{"compound": "LaIn3Bi2", "space_group": "C2/c", "system": "(001) surface, 4.6 Å film", "method": "DFT (PBEsol)", "surface energy per unit area [J m⁻²]": 0.6}
{"compound": "CsYCdBr6", "space_group": "P312, No. 149", "system": "(11-20) slab, 10.7 Å thin film", "method": "optB88-vdW", "valence band maximum below the vacuum level [eV]": 6.9}
{"compound": "Ag2CuAl2", "space_group": "R3m, No. 160", "system": "(11-20) slab, 5.7 Å thin film", "method": "HSE06 hybrid DFT", "remark": "doubtful: it includes the strain energy of another functional's geometry", "surface energy per unit area [J m⁻²]": 1.0}
{"compound": "ordered Ag2CdGeSe0.5S0.5Te3", "space_group": "Pm, No. 6", "method": "DFT (PBEsol)", "enthalpy of mixing ΔH_mix from the Ama2 end members Ag2CdGeSeTe3 and Ag2CdGeSTe3 [meV per atom]": -0.577}